Task: estimate the r2SCAN result for orthorhombic BaRhBi [Pnma].
Answer: modulus of rigidity 23 GPa and elastic modulus (E) 60 GPa

Q: What does a search for surface states (r2SCAN) give for cubic PtSnS [P2₁3] (face: (1 0 0), atoms: as cut)?
A: The computed portion of the bandgap spanned by surface states is 0.88 eV.

Q: What does r2SCAN give for alpha-BaTi(PO₄)₂?
A: The volume is 14 A^3/atom.

Q: What does HSE06 give for orthorhombic Hg₂BeTe₃ [Cmc2₁]?
A: The computed band gap is 1.2 eV.

Task: estimate the r2SCAN+U result for a neutral O vacancy in BaTi2O5 [Pnma].
Answer: vacancy-induced change in total magnetic moment 2 Bohr magnetons

Task: estimate the r2SCAN result for orthorhombic Ca₄Cu₃Al [Pmm2].
Answer: modulus of rigidity 16 GPa and elastic modulus (E) 43 GPa

Task: estimate the r2SCAN+rVV10 result for orthorhombic La₃Ni₂Sn₃ [Cmcm].
Answer: ΔH_f -0.7 eV/atom

Task: estimate the r2SCAN result for the (1̄11) face of triclinic NiAsO₃ [P1] (remark: may be polar).
Answer: E_surf 0.8 J/m^2